Simulation summary

an O vacancy with 2 N in place of 2 O beside it near the interface of amorphous Al2O3 on monolayer MoS2 (z = 1.5 Å into amorphous Al2O3, with z = 0 at interface 1) was studied in HSE06+D3(BJ) (remark: one site in one model; includes a wider rearrangement of the stack; its depth differs with its charge; this method missed its lab check), where its CTL (+3/+1) referenced to the VBM of single-layer MoS2 equals 0.67 eV.
Within TASK, (V_O + H) near the interface of monolayer MoS2 with an overlying amorphous SiO2 film (z = 1.8 Å into amorphous SiO2, with z = 0 at interface 1) (remark: one site in one model; includes a wider rearrangement of the stack; the same calculation in HSE06 missed its lab check) is found to have a CTL (+1/0) referenced to the VBM of single-layer MoS2 of 1.44 eV.